O dangling bond (backed by one Si) with added H near the interface of amorphous SiO2 on monolayer MoS2, depth in a-SiO2 = 1.5 Å, relative to interface 1 | HSE06+D3(BJ) (remark: one site in one model; a lower structure may be missing; this method missed its lab check) | binding energy (positive if bound) relative to interstitial H 5.1 Å into the amorphous SiO2 (Fermi level at the VBM of monolayer MoS2): 3.00 eV | binding energy (positive if bound) relative to interstitial H 5.1 Å into the amorphous SiO2 (Fermi level at mid-gap of monolayer MoS2): 3.00 eV | binding energy (positive if bound) relative to interstitial H 5.1 Å into the amorphous SiO2 (Fermi level at the CBM of monolayer MoS2): 2.54 eV